1. L12 TiAl3: r2SCAN lowest optical phonon frequency at Γ (imaginary shown as negative) 272.1 cm⁻¹
2. tetragonal Ti2NiLi5 (I4/mmm, #139), at the lattice parameters of Ti2NiZn5: r2SCAN+rVV10 average DOS within approximately ±0.2 eV of the Fermi level 0.929 states/eV per atom
3. hexagonal HfN (P63/mmc, #194), input structure in space group P63/mmc: PBEsol average DOS within approximately ±0.2 eV of the Fermi level 0.256 states/eV per atom, VRH shear modulus G 173.7 GPa, Hill-averaged Young's modulus 433.0 GPa, elastic constant C11 552.9 GPa, elastic constant C12 155.0 GPa, elastic constant C13 140.9 GPa; vs observed: HfN (Fm-3m): shear modulus = 141 GPa (isotropic average); HfN (rock salt, Fm-3m): Young's modulus = 411 GPa
4. orthorhombic LaAgInGa2 (Imm2, #44): PET-OMat-S (machine-learned potential) (remark: without LO-TO splitting) highest optical phonon frequency at Γ 210 cm⁻¹
5. tetragonal Nb3W4Mo (I4/mmm, #139), under an applied pressure of 10 GPa: r2SCAN cell parameter a 4.482 Å, c-axis lattice parameter 25.42 Å, density ρ 14.44 g/cc, average nearest-neighbour interatomic distance 2.741 Å, minimum distance from Nb to its nearest neighbors 2.731 Å, longest Nb–X distance (X = first-shell neighbor) 2.765 Å
6. tetragonal ordered Ge0.25Si0.75 (P-4m2, #115): r2SCAN θ_D^el 550.0 K
7. cubic HfCo5 (F-43m, #216): HISS net magnetization 1.32 μ_B/atom
8. monoclinic CrTa4ZrB6 (P2/m, #10): optB86b-vdW calculated electronic band gap 0.00 eV
9. tetragonal WPtNi4Si6 (P4mm, #99): PBEsol formation enthalpy -0.47 eV atom⁻¹
10. tetragonal Nb3Pt5 (P4/mmm, #123): LDA calculated electronic band gap 0.00 eV
11. rhombohedral Ba2LaTaO6 (R-3, #148), +1.5% uniaxial deformation along [1-100]: AM05 (remark: doubtful) orientationally averaged effective hole mass (harmonic average) 1.647 m₀
12. tetragonal PuSe2 (P4/nmm, #129), +1.5% (001) biaxial strain: M06-SX maximum local spin moment 5.034 Bohr magnetons
13. NiZnC4N4 (P42/mcm), at 3 GPa: MS2 conduction-band effective mass 1.72 m₀
14. orthorhombic Au3Ge (Imm2, #44): LDA volume per atom 17.5 Å³ per atom
15. rhombohedral TiSnZrS3Se3 (R3, #146): HSE06+D3(BJ) (remark: doubtful: it includes the strain energy of another functional's geometry) formation enthalpy -1.13 eV atom⁻¹
16. trigonal TiTaS2Te2 (P3m1, #156), at the lattice parameters of ZrTaS2Te2: PBEsol+DMFT largest local d moment surviving at long times in the paramagnet 0.125 Bohr magnetons, largest instantaneous d-electron local moment 1.495 Bohr magnetons, quasiparticle mass enhancement 1/Z 1.046
17. monoclinic CrRh2Te4 (C2/m, #12), -3% (100) biaxial strain, out-of-plane dimension fixed: BEEF-vdW calculated electronic band gap 0.00 eV
18. rhombohedral Mo7Rh6 (R-3m, #166): r2SCAN formation enthalpy 0.02 eV atom⁻¹
19. hexagonal PtAg5 (P-62m, #189): EAM (force field) (remark: without LO-TO splitting) highest optical phonon frequency at Γ 182 cm⁻¹
20. triclinic C10H8ClN3 (P-1, #2): r2SCAN+rVV10 (remark: doubtful: it includes the strain energy of another functional's geometry) formation enthalpy -0.06 eV atom⁻¹
21. Ti7Ni6 (R-3m): HISS average DOS within approximately ±0.4 eV of the Fermi level 0.830 states/eV per atom
22. triclinic C3H3N7O3 (P-1, #2), -0.8% (100) biaxial strain: CAM-B3LYP calculated direct gap E_g,dir 7.494 eV
23. orthorhombic Au2CdSiS4 (Pmn21, #31): WC (remark: doubtful: it includes the strain energy of another functional's geometry) formation enthalpy -0.31 eV atom⁻¹
24. orthorhombic V3InN (Cmcm, #63): MACE-MPA-0 (machine-learned potential) VRH shear modulus G 47.15 GPa, Hill-averaged Young's modulus 128.6 GPa, Poisson's ratio (Voigt–Reuss–Hill average) 0.363, isotropic aggregate V_P 5.612 km s⁻¹, transverse elastic wave velocity in the polycrystal 2.599 km s⁻¹, θ_D^el 366.9 K